Crystal & Space group & System & Functional & Result \\
\hline
Cl1 Cu4 Se1 Te2 & #121 & (112)-oriented surface, slab: large & r2SCAN & ΔE_H* (r2SCAN) -0.29 eV; r2SCAN-calculated adsorption energy E_ads for OOH 4.22 eV; difference in adsorption energy (H minus OOH) at the r2SCAN level -4.51 eV \\
MnP-type platinum monogermanide & #62 & (011)-oriented surface & r2SCAN & ΔE_H* (r2SCAN) -0.23 eV; ΔE_S* (r2SCAN) -0.28 eV; r²SCAN adsorption energy difference ΔE_H* − ΔE_S* 0.05 eV \\
ordered Ta0.5Nb1.5In5 & #38 & (131)-oriented surface, slab: large & r2SCAN & ΔE_H* (r2SCAN) -0.44 eV; ΔE_N* (r2SCAN) -0.65 eV; r²SCAN adsorption energy difference ΔE_H* − ΔE_N* 0.21 eV \\
low-temperature phase manganese bismuth & - & (10-12)-oriented surface, slab: large & r2SCAN & ΔE_H* (r2SCAN) 0.22 eV; r2SCAN-calculated adsorption energy E_ads for CO -0.58 eV; difference in adsorption energy (H minus CO) at the r2SCAN level 0.80 eV \\
nickel tin antimonide Ni6SnSb & #59 & (001)-oriented surface, slab: large & r2SCAN & ΔE_H* (r2SCAN) -0.64 eV; ΔE_Cl* (r2SCAN) -0.80 eV; r²SCAN adsorption energy difference ΔE_H* − ΔE_Cl* 0.16 eV \\
platinum aluminum silicide PtAlSi & #216 & (111)-oriented surface & r2SCAN & ΔE_H* (r2SCAN) -0.51 eV; r2SCAN-calculated adsorption energy E_ads for CO -0.92 eV; difference in adsorption energy (H minus CO) at the r2SCAN level 0.41 eV \\
eta-carbide-type Ti4Cu2O & - & (111)-oriented surface & r2SCAN & ΔE_H* (r2SCAN) -1.31 eV \\
lutetium zirconium arsenide LuZr2As3 & #166 & (10-14)-oriented surface & r2SCAN & ΔE_H* (r2SCAN) -0.67 eV \\
C1 N1 Ti2 & #123 & - & r2SCAN & ΔE_H* (r2SCAN) -0.02 eV \\
Ni4AuGa3 & Cmmm & (221) surface, slab: large & r2SCAN & ΔE_H* (r2SCAN) -0.45 eV; ΔE_Cl* (r2SCAN) -0.92 eV; r²SCAN adsorption energy difference ΔE_H* − ΔE_Cl* 0.46 eV \\
intermetallic WNi6Sn & #164 & (0001)-oriented surface, slab: large & r2SCAN & ΔE_H* (r2SCAN) -0.55 eV; ΔE_Cl* (r2SCAN) -1.06 eV; r²SCAN adsorption energy difference ΔE_H* − ΔE_Cl* 0.51 eV \\
MnFe6Co & P4/mmm & (001) surface, slab: large & r2SCAN & ΔE_H* (r2SCAN) -0.65 eV; ΔE_N* (r2SCAN) -1.71 eV; r²SCAN adsorption energy difference ΔE_H* − ΔE_N* 1.06 eV \\
niggliite (PtSn) & - & (10-10)-oriented surface, slab: large & r2SCAN & ΔE_H* (r2SCAN) -0.23 eV; r2SCAN-calculated adsorption energy E_ads for CO -0.69 eV; difference in adsorption energy (H minus CO) at the r2SCAN level 0.45 eV \\
chromium titanium nitride CrTi2N3 & #71 & (001)-oriented surface, slab: large & r2SCAN & ΔE_H* (r2SCAN) 0.08 eV \\
Ir3O & P-3 & (0001) surface, slab: large & r2SCAN & ΔE_H* (r2SCAN) -0.32 eV; r2SCAN-calculated adsorption energy E_ads for CH3 0.65 eV; difference in adsorption energy (H minus CH3) at the r2SCAN level -0.97 eV \\
PtCu & P4/mmm & (101) surface, slab: large & r2SCAN & ΔE_H* (r2SCAN) -0.59 eV; ΔE_S* (r2SCAN) -1.58 eV; r²SCAN adsorption energy difference ΔE_H* − ΔE_S* 0.99 eV \\